First-principles data

A complex of a missing Hf atom and a Ti-on-Hf substitution in hafnon (HfSiO$_4$) (charge 0, atom: Hf with 7 O at 1.96 to 2.23 Å, 3.7 Å from the defect) was studied in PBEsol ΔSCF on r2SCAN geometries (remark: such values missed their lab check, which had only other elements; the frozen core may make Hf's shifts 10 to 20% too large), where its Hf 4f core-level shift (CLS) referenced to the ideal bulk crystal equals -0.26 eV.